Task: estimate the DFT (PBEsol) result for orthorhombic Nd$_2$Ni$_2$Al [Immm].
Answer: density of states within about 0.2 eV of the Fermi energy 2.806 states/eV per atom, spin polarization ratio near the Fermi energy 72.51 % and largest on-site spin moment 3.228 μB

Task: estimate the MACE-MPA-0 (machine-learned potential) result for trigonal Fe$_2$Co$_5$Ni$_3$ [P3m1].
Answer: polycrystalline shear modulus in the Voigt-Reuss-Hill approximation 59.83 GPa, E$_{VRH}$ 160.5 GPa, stiffness matrix element C11 263.2 GPa, stiffness matrix element C12 152.4 GPa, stiffness matrix element C13 92.81 GPa and stiffness matrix element C33 318.5 GPa

Q: What does AM05 give for substitutional Zr on the Hf site in orthorhombic HfNb$_2$P [Cmcm] (1-in-6 replacement) (remark: doubtful: it includes the strain energy of another functional's geometry)?
A: The energy of substitution is -0.06 eV.

Q: What does DFT-LDA give for monoclinic CdMg$_3$Zn$_2$O$_6$ [Cm]?
A: The electron band mass is 0.24 m₀.

Q: What does N12 give for hexagonal Hf$_2$GaC [P6$_3$/mmc]?
A: The density of states within about 0.4 eV of the Fermi energy is 0.318 states/eV per atom.

Q: What does r2SCAN+rVV10 give for substitutional Ag on the Al site (site 1 of 3) in ZrGa2-type TiAl$_2$ (1-in-24 replacement)?
A: The density of states within about 0.4 eV of the Fermi energy is 0.465 states/eV per atom.

Task: estimate the DFT (r2SCAN) result for substitutional Ge in elemental silver (1-in-27 replacement) (remark: doubtful).
Answer: density of states within about 0.4 eV of the Fermi energy 0.263 states/eV per atom

Q: What does HSEsol give for a neutral Se-on-Te antisite defect (next to 3 Cd and 1 Zn) in monoclinic Cd$_3$ZnSeTe$_3$ [Pm] (32 atoms per supercell)?
A: The computed widest gap in the density of states around E$_F$ is 1.424 eV and the computed ε(lowest unoccupied) − ε(highest occupied) is 1.424 eV.

Task: estimate the hybrid DFT (HSE06) result for substitutional La on the Ba site in tetragonal Ba$_2$RuN$_2$ [I4/mmm] (1-in-10 replacement).
Answer: computed widest gap in the density of states around E$_F$ 0.214 eV and computed ε(lowest unoccupied) − ε(highest occupied) 0.000 eV

Q: What does DFT (r2SCAN) give for substitutional As on the O site in scrutinyite-type stannic oxide (1-in-16 replacement)?
A: The energy of substitution is 7.12 eV.

Q: What does DFT-LDA give for a (11-20) slab of rhombohedral HfInSe$_2$ [R3m] (slab thickness = 5.4 Å)?
A: The density of states within about 0.2 eV of the Fermi energy is 0.374 states/eV per atom.

Q: What does DFT (r2SCAN) give for a neutral Ga-on-Y antisite defect in tetragonal YZn$_6$Ga$_2$ [P4/mmm] (36 atoms per supercell)?
A: The average outward movement of the atoms coordinating the defect site is 0.001 Å and the largest displacement of a host atom is 0.035 Å.